Crystal, Space group, System, Functional, Remark, Result
AgBi3O4Br2, Amm2, "(110) facet, 5.9 Å thick layer", HSE12, -, calculated Eg (direct) 3.500 eV
Ca6ZnAl, C2/m, "neutral Al vacancy, supercell of 32 atoms", hybrid DFT (HSE06), -, electronic DOS in a window of about ±0.4 eV centered on the Fermi energy 0.713 states/eV per atom
FeCoPtNi, I-4m2, "(100) facet, 7.3 Å thick layer", DFT-PBEsol, -, specific surface energy 2.64 J/m2
ZrAuIn, P63/mmc, "(11-20) surface, 9.6 Å film", BLYP, doubtful: it includes the strain energy of another functional's geometry, specific surface energy 0.76 J/m2
Ti4CoCu3, I4mm, "(100) surface, 4.3 Å film", DFT (r2SCAN), -, mean NN distance 2.373 angstrom; extent of the slab's atomic coordinates along the surface normal 2.350 angstrom; smallest interatomic separation 2.115 angstrom
Ba2Ag3In6, P31m, "neutral antisite In on the Ba sublattice, supercell of 33 atoms", hybrid DFT (HSE06), -, electronic DOS in a window of about ±0.4 eV centered on the Fermi energy 0.417 states/eV per atom
bismuth(III) fluoride, Cmcm, "(001) facet, 10.9 Å thick layer", HISS+SOC, -, electron affinity (EA) 3.94 eV
CrPdAs, Pnma, -, r²SCAN+rVV10, -, electronic DOS in a window of about ±0.4 eV centered on the Fermi energy 0.327 states/eV per atom; spin polarisation of the electronic states near the Fermi level 27.86 %; highest spin magnetic moment among all atomic sites 3.422 μB